We ran DD-RSH-CAM on Ta replacing Ca (TaCa) in dicalcium aluminate (Ima2) (site fraction 1/8) (remark: doubtful) and found that its calculated largest Eg near the Fermi energy is 3.606 eV.

When BaIn2Te4 (P4/nbm) is calculated with hybrid DFT (HSE06), the calculated largest Eg near the Fermi energy is 1.640 eV and the calculated energy gap between occupied and unoccupied states is 1.640 eV.

We ran HISS on As replacing S (AsS) (site 2 of 2) in Sc3InS6 (R3) (x_As = 4.17%) and found that its calculated largest Eg near the Fermi energy is 1.734 eV, its calculated energy gap between occupied and unoccupied states is 1.734 eV, its M_tot per cell is 1 μ_B and its max. atomic spin moment ms is 0.465 μ_B.

When a neutral Pt vacancy (site 2 of 3) in Pt2AgSe4 (P2/m) (28-atom cell) is calculated with LAK, the calculated largest Eg near the Fermi energy is 0.292 eV and the calculated energy gap between occupied and unoccupied states is 0.000 eV.